First-principles data

HISS run on a-InGaZnO (In:Ga:Zn = 3:1:2) with one O atom replaced by F, at an O site originally bonded to In at 2.08 Å, In at 2.16 Å, In at 2.20 Å, In at 2.28 Å (remark: a learned potential made the glass; not checked against measurements; one site in one model) finished: Fermi level, counted upwards from the conduction band minimum, at which the ion takes two electrons and parts into a neutral O vacancy and a distant ion (charge +1) = 0.21 eV
r2SCAN run on Cl_O defect in melt-quenched amorphous InGaZnO4 (quench rate: 270 K/ps), mean over sites (remark: a learned potential made the glass; not checked against measurements) finished: Fermi level, counted upwards from the conduction band minimum, at which the ion takes two electrons and parts into a neutral O vacancy and a distant ion (charge +1) = 0.62 eV
HSE06 (relaxed in HSE06) run on substitutional Cl on the O site in amorphous In-Ga-O (In:Ga = 1:2), at an O site originally bonded to Ga at 1.82 Å, In at 2.10 Å, In at 2.21 Å (remark: a learned potential made the glass; not checked against measurements; one site in one model) finished: Fermi level, counted upwards from the conduction band minimum, at which the ion takes two electrons and parts into a neutral O vacancy and a distant ion (charge +1) = 0.67 eV
HSE06 (relaxed in HSE06) run on F on O's site in amorphous In-Ga-Zn oxide (In:Ga:Zn = 2:3:1), at an O site originally bonded to Ga at 1.84 Å, Ga at 1.87 Å, In at 2.07 Å (remark: a learned potential made the glass; not checked against measurements; one site in one model; the glass itself moved as HSE06 relaxed it) finished: Fermi level, counted upwards from the conduction band minimum, at which the ion takes two electrons and parts into a neutral O vacancy and a distant ion (charge +1) = 0.06 eV
HISS run on substitutional Cl on the O site in amorphous Ga-Zn-O (Ga:Zn = 1:5), at an O site originally bonded to Zn at 1.96 Å, Zn at 2.00 Å, Zn at 2.02 Å, Zn at 2.03 Å (remark: a learned potential made the glass; not checked against measurements; one site in one model) finished: Fermi level, counted upwards from the conduction band minimum, at which the ion takes two electrons and parts into a neutral O vacancy and a distant ion (charge +1) = 0.20 eV